Calculated properties

Co2Cu3 (Immm)
functional: EAM (force field)
lowest optical phonon at the zone centre (negative if imaginary): 94.94 cm⁻¹

Ru2CoNi (Pmmm, #47)
functional: DFT (PBEsol)
lowest optical phonon at the zone centre (negative if imaginary): 133.9 cm⁻¹

CrHf2CN2 (P3m1)
functional: PET-OMat-S (machine-learned potential)
lowest optical phonon at the zone centre (negative if imaginary): 87.40 cm⁻¹

HfTiN (Cmmm, #65)
functional: DFT (PBEsol)
lowest optical phonon at the zone centre (negative if imaginary): 53.78 cm⁻¹

HfTiGe2Si2 (F222)
functional: MACE-MPA-0 (machine-learned potential)
lowest optical phonon at the zone centre (negative if imaginary): 102.1 cm⁻¹

ordered In0.5Ga0.5S (R3m, #160)
functional: PBE+D3(BJ)
lowest optical phonon at the zone centre (negative if imaginary): 58.12 cm⁻¹

Sn5ZnO6 (Pmm2, #25)
functional: SevenNet-0+D3(BJ) (machine-learned potential)
lowest optical phonon at the zone centre (negative if imaginary): 40.78 cm⁻¹

TiPtSi2 (Pmn21)
functional: PET-OMAD-S (machine-learned potential)
lowest optical phonon at the zone centre (negative if imaginary): 99.04 cm⁻¹